r²SCAN predicts that interstitial Cu at the core of the 30° Shockley partial dislocation with In core atoms in indium monophosphide (space group F-43m, No. 216) (Burgers vector 1/6⟨112⟩, line along ⟨110⟩, glide plane (111), core structure: glide set, with its core atoms paired along the line, one defect per 16.7 Å of line) (remark: this method missed its lab check in Si; includes the potential of a charged line, which depends on the cell) has a dislocation binding energy of the defect with charge +1, positive if attractive of 0.42 eV.
HSE06 on r2SCAN geometries predicts that nickel on the silicon sublattice at the Si-core 90° Shockley partial dislocation in carborundum (space group F-43m, No. 216) (Burgers vector 1/6⟨112⟩, line along ⟨110⟩, glide plane (111), core structure: glide set, with the double-period reconstruction, one defect per 12.3 Å of line) (remark: the same calculation in r2SCAN missed its lab check in Si) has a binding energy to the dislocation (positive = attractive) for a mid-gap Fermi level, charge state 0 at the core and -1 in the bulk of 2.40 eV, a dislocation binding energy of the defect with charge +2, positive if attractive of 3.97 eV, a dislocation binding energy of the defect with charge +1, positive if attractive of 3.01 eV, a dislocation binding energy of the defect with charge 0, positive if attractive of 2.59 eV and a dislocation binding energy of the defect with charge -1, positive if attractive of 1.91 eV.